{"compound": "Ti vacancy in a stack of amorphous Ta2O5 between TiN(001) electrodes with 5.2 more O per nm²", "system": "in the electrode's outer plane at interface 1, at a site bonded to 5 N + 1 O, 8.6×10¹³ per cm²", "method": "r²SCAN", "remark": "one site in one model; only its sign was checked against measurements", "ΔSBH for electrons (positive = increase in effective work function) [eV]": 0.01}
{"compound": "substitutional Si at the Ti site in an amorphous Al2O3 stack between TiN(001) electrodes with 5.2 extra O/nm²", "system": "1.0 Å from the electrode's outer plane at interface 1, at a site bonded to 5 N + 1 O, 8.6×10¹³ per cm²", "method": "LAK", "remark": "one site in one model; the defect moves or rebonds away from this site; another form of the defect shifts it differently; only its sign was checked against measurements", "ΔSBH for electrons (positive = increase in effective work function) [eV]": -0.25}
{"compound": "B interstitial in a TiN(001)/amorphous HfO2/TiN(001) stack", "system": "1.3 Å from the electrode's outer plane at interface 1, 8.6×10¹³ per cm²", "method": "r²SCAN", "remark": "one site in one model; another form of the defect shifts it differently; only its sign was checked against measurements", "ΔSBH for electrons (positive = increase in effective work function) [eV]": 0.01}
{"compound": "interstitial H in a TaN(001)/a-SiO2/TaN(001) stack with an excess of 4.0 O per nm²", "system": "3.2 Å inside the electrode from interface 1, 8.0×10¹³ per cm²", "method": "LAK", "remark": "one site in one model; only its sign was checked against measurements", "ΔSBH for electrons (positive = increase in effective work function) [eV]": -0.08}